Compound & System & Functional & Remark & Mo 3d5/2 binding energy (referenced to the Fermi level, calibrated to one measured line) [eV] & Mo 3d5/2 relative binding energy (substrate line set to zero) [eV] & Initial-state part of BE(Mo 3d5/2) − BE(substrate Mo 3d5/2) [eV] & Relaxation contribution to the Mo 3d5/2 chemical shift with respect to the substrate peak [eV] \\
\hline
adsorbate-free Mo (110) facet & surface Mo atom (bonded to 10 Mo, and to Mo and Cl of the adsorbate; level with the adsorbate-free surface's top heavy atom) beside intact adsorbed MoO2Cl2, adsorbate coverage of 0.89 per nm² & r²SCAN ΔSCF on r²SCAN+rVV10 geometries & its lab check passed, but had no case like this; partly dissociated, with a bond stretched by over 18%; at best metastable, as a reacted form is lower & 227.56 & -0.34 & -0.32 & -0.02 \\